When a (110)-oriented slab of CoGa (slab thickness of about 12 Å) is calculated with PBE, the a is 2.891 Å, the b is 4.088 Å, the nearest-neighbor distance averaged over all atoms is 2.457 Å and the thickness t measured between outermost atomic centres is 10.56 Å. When a Se-for-S substitution (Se_S) in AgBiS in Pnma (site fraction 1/8) is calculated with PBE, the calculated ε(lowest unoccupied) − ε(highest occupied) is 0.000 eV. We ran LDA on the (010) surface plane of Ti3Cu2Al in Pmmn (4.2 Å thick film) and found that its surface energy σ is 2.31 J m⁻². We ran HSE06@PBE on the (0001) surface plane of β-Ge3N4 in P63/m (4.6 Å thick film) and found that its calculated direct band gap is 1.615 eV. When an isolated sheet of MoWS4 is calculated with HSE06, the calculated electronic band gap is 2.33 eV. We ran r²SCAN+rVV10 on the (100) surface of LaPd2Sb2 in P4/nmm (7.0 Å film) (remark: doubtful: it includes the strain energy of another functional's geometry) and found that its surface energy σ is 1.03 J m⁻². When Pb2SSe in R-3m is calculated with r²SCAN (remark: doubtful: it includes the strain energy of another functional's geometry), the enthalpy of formation is -0.68 eV per atom. When the (001) surface of CrF2 in P21/c (7.1 Å film) is calculated with PBE, the largest local magnetic moment (spin contribution) is 3.855 Bohr magnetons. When β-tin-type InSb in I-4m2 is calculated with r²SCAN+SOC, the electronic DOS in a window of about ±0.4 eV centered on the Fermi energy is 0.414 states/eV per atom. When Al8AsPSb6 in Amm2 is calculated with PBEsol, the V/N is 27.1 Å^3/atom. When the (11-20) surface plane of Mg2Sn2As3 in R3m (8.1 Å thick film) is calculated with r²SCAN (remark: doubtful: it includes the strain energy of another functional's geometry), the surface energy σ is 0.48 J m⁻². When the (11-20) surface of Al2PAs in P3m1 (5.9 Å film) is calculated with PBE+D4, the E_vac − E_VBM is 5.62 eV.